DFT (r2SCAN) gives La2SiO5 in P21/c an E_form of -3.60 eV atom⁻¹.